Computed values

single missing O atom in a stack of monoclinic HfO2(010) between two TiN(001) electrodes with 7.5 further O atoms per nm², 1.6 Å from the electrode's outer plane at interface 1, at a site bonded to 1 Hf + 1 Ti, 9.4×10¹³ per cm²; LAK (remark: one site in one model; only metastable here); Bader electrons gained by the electrode from the defect 0.91